First-principles data

HSE06 run on Pd₄Ge (palladium germanide) in P4/nbm finished: ΔEf = -0.46 eV/atom
SevenNet-l3i5 (machine-learned potential) run on intermetallic Ni₂Ag₂In₅Bi in P3m1 finished: ΔEf = -0.03 eV/atom
r2SCAN run on Zr6Al2BC in R-3m finished: ΔEf = -0.53 eV/atom
LDA run on MgYRh₂Ge₂ (magnesium yttrium rhodium germanide) in P3̄m1 finished: ΔEf = -0.83 eV/atom
SOGGA run on intermetallic MgNb₂Pt₉ in P4/mmm (remark: doubtful: it includes the strain energy of another functional's geometry) finished: ΔEf = -0.67 eV/atom
vdW-DF3-opt1 run on BaSn₂Te₃ (barium tin telluride) in P3̄m1, P3m1 ordering, 33% unlike pairs (remark: doubtful: it includes the strain energy of another functional's geometry) finished: ΔEf = -0.77 eV/atom
HSE06+D3(BJ) run on CuSn₂Zn₃O₆ (copper tin zinc oxide) in P4mm (remark: doubtful: it includes the strain energy of another functional's geometry) finished: ΔEf = -0.98 eV/atom
PBEsol run on Cu₈Ga₄Mn₂ScTi in I4/mmm finished: ΔEf = -0.16 eV/atom
MACE-MPA-0 (machine-learned potential) run on intermetallic FeInPb in Ima2 finished: ΔEf = 0.23 eV/atom
r2SCAN+D3(BJ) run on S₃Te₅Ti₄ in Cm finished: ΔEf = -1.10 eV/atom
LDA run on Ag2HfWO6 in R3 (remark: doubtful: it includes the strain energy of another functional's geometry) finished: ΔEf = -2.10 eV/atom
r2SCAN run on wurtz-stannite AgCd₂GaS₄ finished: ΔEf = -0.72 eV/atom